Computed values

GFN1-xTB (tight binding) predicts that ordered Sn0.25Si0.25Ge0.5 (Pmm2, no. 25) (uniaxial [100] strain of -0.8%) has an E_strained − E_unstrained of 0.401 meV atom⁻¹ and a σ (uniaxial, tension positive) of -0.608 GPa. optB88-vdW gives Ga2Na2O2SSe (Pm, no. 6) a direction-averaged hole mass m_h (harmonic mean) of 0.691 m_e. PBEsol gives ordered Sn0.5Ge0.5P0.25As0.75 (C2, no. 5) an avg. NN distance at the Sn site (4 neighbors) of 2.828 Å. WC gives GeSi9Sn2 (P3m1, no. 156) a theoretical band gap of 0.00 eV. HSE06 predicts that In6P3NSb2 (P3m1) has an electronic DOS in a window of about ±0.4 eV centered on the Fermi energy of 0.073 states/eV per atom. PBEsol gives Sb2ZnZr (Amm2, no. 38) a lowest optical phonon frequency at Γ (imaginary shown as negative) of 71.99 cm⁻¹. HSE06 predicts that CHf2NNb2 (Cmmm, no. 65) has a formation enthalpy of -0.86 eV atom⁻¹. RS-DDH gives KLuO2 (R3m) a theoretical lowest direct bandgap of 6.260 eV. r2SCAN predicts that Ge5Pb3 (Pmm2, no. 25) has a lowest optical phonon frequency at Γ (imaginary shown as negative) of 18.62 cm⁻¹. r2SCAN predicts that AsSc2Sn (R-3m, no. 166) (remark: doubtful) has an in-plane Drude plasma frequency of 4.129 eV, a Drude plasma energy ħω_p along the c axis of 2.205 eV and a ρλ product along [001] of 46.35 10⁻¹⁶ Ω m². LDA predicts that ordered CdS0.2Se0.8 (R3m, no. 160) (remark: without LO-TO splitting) has a highest optical phonon frequency at Γ of 293 cm⁻¹. rSCAN predicts that FeRuScTi (F-43m, no. 216) (in the ScZrRuFe lattice) (remark: doubtful) has a net spin moment of 0.29 μB per atom. r2SCAN predicts that Ir3TaTi4 (I4/mmm, no. 139) has a formation enthalpy of -0.78 eV atom⁻¹. r2SCAN predicts that Ta3Cr (P4/mmm) (remark: doubtful: a missing or small moment may come from starting with too little spin, or none) has an orientation-averaged linear thermal expansion coefficient α_L(300 K) of 7.280 ppm/K and a Grüneisen parameter at room temperature of 1.841. PBEsol predicts that C6NbTi5 (P-3m1, no. 164) has a B_0 of 276 GPa. r2SCAN predicts that ordered Sc3Au2Al0.5In0.5 (I4/mmm, no. 139) (remark: without LO-TO splitting) has a highest optical phonon frequency at Γ of 282 cm⁻¹.